When SnPtS$_{4}$ (#28) is calculated with PET-OMat-S (machine-learned potential), the transverse wave speed c$_{T}$ in a polycrystalline solid is 2.245 km/s and the Debye characteristic temperature from elastic data is 261.4 K.
When MnFe$_{3}$Ni$_{12}$ (#123) (with the lattice vectors of MnPd$_{3}$Ni$_{12}$) is calculated with r2SCAN, the transverse wave speed c$_{T}$ in a polycrystalline solid is 3.296 km/s and the Debye characteristic temperature from elastic data is 481.3 K.
We ran PBEsol on Y2MnNi4As3 (P-4m2) and found that its transverse wave speed c$_{T}$ in a polycrystalline solid is 2.734 km/s and its Debye characteristic temperature from elastic data is 368.1 K.
When orthorhombic Ag₂BeGeSe₄ (Aem2, No. 39) is calculated with MACE-MPA-0 (machine-learned potential), the transverse wave speed c$_{T}$ in a polycrystalline solid is 1.499 km/s and the Debye characteristic temperature from elastic data is 174.6 K.
When ScBiSe$_{3}$ (#11) is calculated with HSE06, the transverse wave speed c$_{T}$ in a polycrystalline solid is 1.651 km/s and the Debye characteristic temperature from elastic data is 178.7 K.
We ran HSE03 on VRe (Imma) and found that its transverse wave speed c$_{T}$ in a polycrystalline solid is 3.368 km/s and its Debye characteristic temperature from elastic data is 466.9 K.
When Gd$_{2}$C (digadolinium carbide) (#166) is calculated with HSE06, the transverse wave speed c$_{T}$ in a polycrystalline solid is 1.906 km/s and the Debye characteristic temperature from elastic data is 219.1 K.
We ran PET-OMat-S (machine-learned potential) on InPd$_{4}$BiSb$_{2}$ (#8) (Cm-type ordering) and found that its transverse wave speed c$_{T}$ in a polycrystalline solid is 1.534 km/s and its Debye characteristic temperature from elastic data is 185.7 K.
We ran HSE06 on TiIr2 (Fd-3m) and found that its transverse wave speed c$_{T}$ in a polycrystalline solid is 3.010 km/s and its Debye characteristic temperature from elastic data is 400.5 K.
When TaW$_{2}$Mo$_{5}$ (#123) is calculated with EAM (force field), the transverse wave speed c$_{T}$ in a polycrystalline solid is 3.024 km/s and the Debye characteristic temperature from elastic data is 399.5 K.
When Mg$_{6}$MnAs$_{2}$ (#190) is calculated with MACE-MPA-0 (machine-learned potential) (remark: not the ground state), the transverse wave speed c$_{T}$ in a polycrystalline solid is 2.333 km/s and the Debye characteristic temperature from elastic data is 286.6 K.
When MgIn$_{2}$Se$_{2}$Te$_{2}$ (#5) is calculated with PBEsol, the transverse wave speed c$_{T}$ in a polycrystalline solid is 1.652 km/s and the Debye characteristic temperature from elastic data is 173.9 K.
When MnFeCo$_{3}$Ni$_{2}$Pd (#12) is calculated with PET-OMat-S (machine-learned potential), the transverse wave speed c$_{T}$ in a polycrystalline solid is 2.943 km/s and the Debye characteristic temperature from elastic data is 429.9 K.
We ran r2SCAN on ZnPo (zinc polonide) (#186) and found that its transverse wave speed c$_{T}$ in a polycrystalline solid is 1.623 km/s and its Debye characteristic temperature from elastic data is 170.7 K.
We ran PBEsol on Ba$_{3}$EuTi$_{4}$O$_{10}$ (#139) and found that its transverse wave speed c$_{T}$ in a polycrystalline solid is 3.494 km/s and its Debye characteristic temperature from elastic data is 483.0 K.
We ran PET-OMAD-S (machine-learned potential) on BeCu$_{2}$SiS$_{4}$ (#39) and found that its transverse wave speed c$_{T}$ in a polycrystalline solid is 3.357 km/s and its Debye characteristic temperature from elastic data is 440.7 K.
When Sc$_{2}$BiSbO$_{8}$ (#65) is calculated with PBEsol, the transverse wave speed c$_{T}$ in a polycrystalline solid is 3.657 km/s and the Debye characteristic temperature from elastic data is 525.1 K.
We ran r2SCAN on MoCo$_{7}$ (#187) (remark: doubtful) and found that its transverse wave speed c$_{T}$ in a polycrystalline solid is 2.976 km/s and its Debye characteristic temperature from elastic data is 444.4 K.
We ran PET-MAD-S 1.6 (machine-learned potential) on Rb$_{2}$K$_{2}$Zn$_{2}$SiGe (#8) (Cm-type order, 67% pairs of dissimilar atoms) and found that its transverse wave speed c$_{T}$ in a polycrystalline solid is 1.579 km/s and its Debye characteristic temperature from elastic data is 164.0 K.
When CaCd$_{2}$S$_{3}$ (#12) is calculated with r2SCAN, the transverse wave speed c$_{T}$ in a polycrystalline solid is 2.722 km/s and the Debye characteristic temperature from elastic data is 326.8 K.
When SrMoWS6 (C2/c) is calculated with PET-OMAD-S (machine-learned potential), the transverse wave speed c$_{T}$ in a polycrystalline solid is 1.961 km/s and the Debye characteristic temperature from elastic data is 231.0 K.
We ran PBEsol on NaO2Cl (Cmcm) and found that its transverse wave speed c$_{T}$ in a polycrystalline solid is 1.955 km/s and its Debye characteristic temperature from elastic data is 264.7 K.
We ran r2SCAN on UAsS (#139) and found that its transverse wave speed c$_{T}$ in a polycrystalline solid is 2.550 km/s and its Debye characteristic temperature from elastic data is 302.8 K.
When Cs2CeCl6 (Fm-3m) is calculated with PBEsol+U, the transverse wave speed c$_{T}$ in a polycrystalline solid is 1.198 km/s and the Debye characteristic temperature from elastic data is 124.6 K.
When MgRh$_{2}$CoC (#123) is calculated with PBEsol, the transverse wave speed c$_{T}$ in a polycrystalline solid is 3.666 km/s and the Debye characteristic temperature from elastic data is 529.6 K.
When La$_{6}$HfSc$_{2}$ (#12) (C2/m-type order, 67% pairs of dissimilar atoms) is calculated with SevenNet-0 (machine-learned potential), the transverse wave speed c$_{T}$ in a polycrystalline solid is 0.831 km/s and the Debye characteristic temperature from elastic data is 88.51 K.
When BaAg$_{2}$ (#65) is calculated with HSE06, the transverse wave speed c$_{T}$ in a polycrystalline solid is 1.496 km/s and the Debye characteristic temperature from elastic data is 158.7 K.
We ran r2SCAN on VNi6Ge6 (P6/mmm) (on the lattice of HfNi6Ge6) and found that its transverse wave speed c$_{T}$ in a polycrystalline solid is 2.927 km/s and its Debye characteristic temperature from elastic data is 411.2 K.
When TaV$_{3}$Co$_{4}$Ge$_{4}$ (#9) is calculated with MACE-MPA-0 (machine-learned potential), the transverse wave speed c$_{T}$ in a polycrystalline solid is 2.792 km/s and the Debye characteristic temperature from elastic data is 394.3 K.
We ran PBEsol on Pt$_{4}$Ni$_{3}$Sn (#139) (spin-polarized, FM) and found that its transverse wave speed c$_{T}$ in a polycrystalline solid is 2.191 km/s and its Debye characteristic temperature from elastic data is 305.3 K.
When In$_{4}$TeS$_{3}$ (#4) is calculated with PET-MAD-S 1.6 (machine-learned potential), the transverse wave speed c$_{T}$ in a polycrystalline solid is 1.817 km/s and the Debye characteristic temperature from elastic data is 199.5 K.
We ran HSE06 on VCr (#74) and found that its transverse wave speed c$_{T}$ in a polycrystalline solid is 3.597 km/s and its Debye characteristic temperature from elastic data is 525.0 K.